Compound  Symmetry  Case  Theory  Result
stannous sulfide  P3m1  +0.75% biaxial strain in the (0001) plane  r2SCAN+rVV10  strain-induced change in total energy 0.596 meV/atom; direction-averaged in-plane stress σip (positive for tension) 0.472 GPa
Mg3SSe2  Immm  +1% biaxial strain in the (001) plane  r2SCAN+rVV10  strain-induced change in total energy 1.836 meV/atom; direction-averaged in-plane stress σip (positive for tension) 1.555 GPa
spinel CdIn2O4  Fd-3m  +1% uniaxial strain along [001]  DFT (PBEsol)  strain-induced change in total energy 0.364 meV/atom; longitudinal stress in uniaxial tension (+) or compression (−) 0.853 GPa
In4N2PAs  I-4  +3% biaxial strain in the (001) plane, other dimensions held  DFT (PBEsol)  strain-induced change in total energy 20.91 meV/atom; direction-averaged in-plane stress σip (positive for tension) 5.141 GPa
strontium titanium trioxide  R3̄  +3% biaxial strain in the (10-10) plane  DFT (r2SCAN)  strain-induced change in total energy 14.92 meV/atom; direction-averaged in-plane stress σip (positive for tension) 5.819 GPa
CdZn3S4  Amm2  +0.8% biaxial strain in the (001) plane  Stillinger-Weber (force field)  strain-induced change in total energy 0.962 meV/atom; direction-averaged in-plane stress σip (positive for tension) 0.941 GPa
cubic BAs  F-43m  +1% uniaxial strain along [001]  SCAN+rVV10  strain-induced change in total energy 1.122 meV/atom; longitudinal stress in uniaxial tension (+) or compression (−) 2.663 GPa
Ag₃LiI₄  I4̄2m  +3% biaxial strain in the (001) plane  PET-OMAD-S (machine-learned potential)  strain-induced change in total energy 2.571 meV/atom; direction-averaged in-plane stress σip (positive for tension) 0.387 GPa
gamma-InSe  R3m  -3% biaxial strain in the (0001) plane, other dimensions held  rev-vdW-DF2  strain-induced change in total energy 14.95 meV/atom; direction-averaged in-plane stress σip (positive for tension) -2.825 GPa
selenium disulphide  C2  +1.5% uniaxial strain along [010]  r2SCAN+D3(BJ)  strain-induced change in total energy 0.067 meV/atom; longitudinal stress in uniaxial tension (+) or compression (−) 0.101 GPa
Al₃GaBP₅  R3m  +2% biaxial strain in the (0001) plane, other dimensions held  PET-OMat-S+D3(BJ) (machine-learned potential)  strain-induced change in total energy 9.951 meV/atom; direction-averaged in-plane stress σip (positive for tension) 4.147 GPa
zinc-blende gallium mononitride  F4̄3m  +2.4% biaxial strain in the (110) plane, other dimensions held  PBEsol+D3(BJ)  strain-induced change in total energy 18.31 meV/atom; direction-averaged in-plane stress σip (positive for tension) 10.38 GPa